Compound, System, Method, Remark, Result
atomic F adsorbed on Ru/Si-terminated CsCl-type RuSi(110) precovered with 15.4 F per nm², lateral cell area: 0.97 nm², rev-vdW-DF2, the surface itself rearranges; the layer rearranges into a lower form than its reference; an adsorbed state may be short-lived; the layer has a lower arrangement that the search missed; the search may have missed a lower arrangement of the layer; may include a further rebuilding of the surface; the layer is metastable, minimum bond length from adsorbed-species fluorine to surface silicon 1.66 angstrom; minimum bond length from adsorbed-species fluorine to surface ruthenium 2.37 angstrom
IrF6 adsorbed on Si-terminated IrSi(011) (b < a < c) precovered with 10.2 H nm⁻², lateral cell area: 1.57 nm², rev-vdW-DF2, -, minimum bond length from adsorbed-species fluorine to surface silicon 1.69 angstrom; longest intra-adsorbate Ir-F bond length 2.21 angstrom